Calculations on SrGaN [P4/nmm, no. 129] (ε_[100] = -2%, uniaxial) with r2SCAN+D3(BJ) yield an electronic DOS in a window of about ±0.2 eV centered on the Fermi energy of 0.167 states/eV per atom, a total energy per atom referenced to zero strain of 2.105 meV per atom and a σ_uniaxial (tensile > 0) of -1.850 GPa.
Calculations on CaSn2Br6 [R-3m] with r2SCAN+rVV10 yield a theoretical band gap of 2.34 eV.